Calculated properties

Within a test of r²SCAN's magnetic order (no splitting calculated), SrCuF4 in I4/mcm is found to have a mean altermagnetic spin-splitting energy calculated with the HSE06 hybrid functional of 0.000 eV.
Within a study of an altermagnet's splitting in HSE06 (with r²SCAN+U's k-mesh correction), FFeH<sub>2</sub>O<sub>2</sub> in Cc is found to have a mean altermagnetic spin-splitting energy calculated with the HSE06 hybrid functional of 0.061 eV.
BaMn2SbP in I4mm was studied in a study of an altermagnet's splitting in HSE06 (with r²SCAN's k-mesh correction) (remark: from a coarse k-mesh), where its mean altermagnetic spin-splitting energy calculated with the HSE06 hybrid functional equals 0.129 eV.
chromium orthoniobate (CrNbO<sub>4</sub>) in I4<sub>1</sub>md was studied in a test of r²SCAN's magnetic order (no splitting calculated), where its mean altermagnetic spin-splitting energy calculated with the HSE06 hybrid functional equals 0.000 eV.
Within a test of r²SCAN+U's magnetic order (no splitting calculated), La2NiRuO6 in P21/c is found to have a mean altermagnetic spin-splitting energy calculated with the HSE06 hybrid functional of 0.000 eV.
Within a study of an altermagnet's splitting in HSE06 (with r²SCAN's k-mesh correction), MnO<sub>8</sub>Tc<sub>2</sub> in C2/c (remark: from a coarse k-mesh) is found to have a mean altermagnetic spin-splitting energy calculated with the HSE06 hybrid functional of 0.032 eV.
Within a study of an altermagnet's splitting in HSE06 (with r²SCAN+U's k-mesh correction), Cl<sub>6</sub>CrMn<sub>2</sub> in Pnnm (remark: from a coarse k-mesh) is found to have a mean altermagnetic spin-splitting energy calculated with the HSE06 hybrid functional of 0.124 eV.
Within a study of an altermagnet's splitting in HSE06 (with r²SCAN+U's k-mesh correction), Zn4Ni3O8 in I4/mmm (remark: from a coarse k-mesh) is found to have a mean altermagnetic spin-splitting energy calculated with the HSE06 hybrid functional of 0.036 eV.
Within a study of an altermagnet's splitting in HSE06 (with r²SCAN+U's k-mesh correction), CoCrO<sub>5</sub>V in C2/c is found to have a mean altermagnetic spin-splitting energy calculated with the HSE06 hybrid functional of 0.071 eV.
Within a study of an altermagnet's splitting in HSE06 (with r²SCAN's k-mesh correction), Cu2PdO3 in Ama2 is found to have a mean altermagnetic spin-splitting energy calculated with the HSE06 hybrid functional of 0.032 eV.
CaFeO2 in I41/amd was studied in a test of r²SCAN+U's magnetic order (no splitting calculated), where its mean altermagnetic spin-splitting energy calculated with the HSE06 hybrid functional equals 0.000 eV.
MnO<sub>4</sub>Ti in I4<sub>1</sub>/a was studied in a study of an altermagnet's splitting in HSE06 (with r²SCAN+U's k-mesh correction) (remark: from a coarse k-mesh), where its mean altermagnetic spin-splitting energy calculated with the HSE06 hybrid functional equals 0.025 eV.
CuF<sub>4</sub>Fe<sub>2</sub>O<sub>2</sub> in P4<sub>2</sub>/mnm was studied in a study of an altermagnet's splitting in HSE06 (with r²SCAN's k-mesh correction) (remark: from a coarse k-mesh), where its mean altermagnetic spin-splitting energy calculated with the HSE06 hybrid functional equals 0.085 eV.
CuIMnSe in Cc was studied in a study of an altermagnet's splitting in HSE06 (with r²SCAN's k-mesh correction), where its mean altermagnetic spin-splitting energy calculated with the HSE06 hybrid functional equals 0.062 eV.
MnO<sub>3</sub>Po in Pnma was studied in a study of an altermagnet's splitting in HSE06 (with r²SCAN+U's k-mesh correction) (remark: from a coarse k-mesh), where its mean altermagnetic spin-splitting energy calculated with the HSE06 hybrid functional equals 0.017 eV.
Within a study of an altermagnet's splitting in HSE06 (with r²SCAN's k-mesh correction), Cu<sub>2</sub>F<sub>5</sub>Tl in C2/c is found to have a mean altermagnetic spin-splitting energy calculated with the HSE06 hybrid functional of 0.053 eV.